a mean-field microkinetic model on rev-vdW-DF2 (worse than guessing on published processes) predicts that thermal ALD of Ni2Si on Ni-terminated δ-Ni2Si(100) (axes b < a < c) from Ni(CH2CHCH2)Cp, then Si2H6 (doses: 10 Pa for 2 s then 100 Pa for 10 s, with 5 s purges) (remark: this model missed its lab check; growth from the precursor alone may be false; the precursor already loosens a ligand as it lands; the model has no sink for the precursor's carbon, so any that stays limits growth; saturation is unsure, as dense layers rebuild the surface; no growth of Ni2Si, with solid C favoured; that may be false, as this functional puts deposition too far uphill) has a net Si growth per cycle (100 °C) of 0.00 atoms/nm².
r2SCAN predicts that Li on Ga's site next to S on O's site in β-Ga2O3 (space group C2/m) (charge +2, on the Ga site with 6 O at 1.94 to 2.07 Å and the O site with 4 Ga at 1.87 to 2.07 Å) has a Bader charge of Ga (one atom 3.1 Å from the defect's centre) of 1.75 e, a Bader charge of O (one atom 3.6 Å from the defect's centre) of -1.31 e, a Bader charge of Ga (mean over 2 atoms 3.6 Å from the defect's centre) of 1.90 e, a Bader charge of O (one atom 3.7 Å from the defect's centre) of -1.29 e, a Bader charge of Ga (one atom 3.7 Å from the defect's centre) of 1.92 e and a Bader charge of Ga (one atom 3.8 Å from the defect's centre) of 1.93 e.
BEEF-vdW on rescaled rev-vdW-DF2 geometries predicts that substitutional W at the Ni site 1.4 Å below the Al-terminated NiAl(100) surface (remark: the same calculation in rev-vdW-DF2 missed its lab check on pure metals; the clean slab may be magnetic) has a substitution energy (W taken from solid W, Ni returned to ferromagnetic solid Ni) of 1.77 eV.
HSE06 on r2SCAN geometries predicts that P_N at the perfect basal screw dislocation in GaN (space group No. 186) (Burgers vector 1/3⟨11-20⟩, line along ⟨11-20⟩, core structure: shuffle set, in the middle of a six-membered ring, one defect per 12.7 Å of line) (remark: the same calculation in r2SCAN missed its lab check in Si) has a binding energy to the dislocation (positive if they attract, charge 0) of 1.11 eV.
r2SCAN ΔSCF predicts that an O atom (of a hydroxyl; neighbours In at 2.28 Å (which has 6 O), In at 2.36 Å (6 O), In at 2.53 Å (4 O); H at 0.995 Å; 0.99 Å from the defect) at interstitial H (charge -1; as a hydroxyl; nearest metals In at 2.4 Å, In at 2.7 Å, In at 2.7 Å, In at 2.8 Å and Zn at 2.8 Å) in amorphous In-Zn-O with In:Zn = 2:1 (remark: a learned potential made the glass; the structure isn't a minimum in HSE06; it may ionize in a larger cell; metals trap two of the electrons, and in HSE06 such forms are almost never as stable as charge +1; without the cell's charged background, about 0.2 eV higher per unit of positive charge) has a core-level O 1s binding-energy shift (relative to its element's mean in the defect-free film) of 0.56 eV.
RPBE on r2SCAN geometries gives an Y-on-Si substitution in Ti₅Si₃ (space group No. 193) (remark: not checked against measurements) a solution energy (against bulk Y and bulk Si) of 5.24 eV.
PW6B95-D3(BJ)//ωB97X-D3(BJ) gives the gas-phase ZrCl₄ + GeH₄ ligand-exchange product complex before dissociation into ZrHCl₃ and GeH₃Cl (singlet) (remark: not checked against measurements) an enthalpy at 298 K relative to the separated reactants of 100.7 kJ/mol.
PBE0-D3(BJ)//ωB97X-D3(BJ) predicts that the product complex of the gas-phase protolysis Pt(CH3)3Cp + HCl → Pt(CH3)3Cl + CpH (singlet) (remark: not checked against measurements) has an enthalpy at 298 K relative to the separated reactants of -29.2 kJ/mol.
r2SCAN predicts that Ni substitution for Si at the (113) TB of C54 TiSi₂ (most stable site, one solute atom per 0.72 nm², with a the shortest axis and c the longest) has a shortest Ni-Si distance from the solute of 2.23 Å, a shortest Ni-Ti distance from the solute of 2.61 Å, a Bader charge of the Ni solute of -1.03 e and a Voronoi volume of the Ni solute of 11.5 Å³.
a mean-field microkinetic model on optB88-vdW//rev-vdW-DF2 (worse than guessing on published processes) gives thermal ALD of MoSi2 on Si-terminated hexagonal MoSi2(10-11) from Mo((CH3)3CN)2(N(CH3)2)2, then SiHCl3, then H2 (doses: 10 Pa for 2 s then 100 Pa for 10 s then 100 Pa for 10 s, with 5 s purges) (remark: this model missed its lab check; growth from the precursor alone may be false; the model has no sink for the precursor's carbon, so any that stays limits growth; some by-products' volatility is assumed; saturation is unsure, as dense layers rebuild the surface; no growth of MoSi2, with solid C favoured; that may be false, as this functional puts deposition too far uphill) a net Mo growth per cycle (200 °C) of 0.00 atoms/nm² and a net Si growth per cycle (200 °C) of 0.00 atoms/nm².
rev-vdW-DF2 gives the CH₃ adsorbate on the IrAl(110) slab with mixed Al–Ir termination and a pre-existing Al adlayer of 9.8 atoms/nm² (1.02 nm² cell) (remark: this method missed its lab check on clean surfaces; the search may have missed a lower arrangement of the layer) an adsorption energy (negative if bound) of -2.88 eV and a change in adsorption energy from the clean surface (positive if weaker) of -0.84 eV.
r2SCAN predicts that an O atom (bonded to 1 In and 3 Zn; 3.68 Å from the defect) at interstitial H (charge +1; as a hydroxyl; nearest metals Zn at 2.2 Å, In at 2.5 Å, In at 2.7 Å, Zn at 2.8 Å and Zn at 2.9 Å) in amorphous In-Zn oxide (In:Zn = 1:2) (remark: not checked against measurements; a learned potential made the glass; without the cell's charged background, about 0.2 eV higher per unit of positive charge; with the core hole its sign may differ) has an initial-state O 1s binding-energy shift (relative to its element's mean in the defect-free film) of 0.21 eV and an initial-state O 1s binding-energy shift (relative to the same atom without the defect) of 0.20 eV.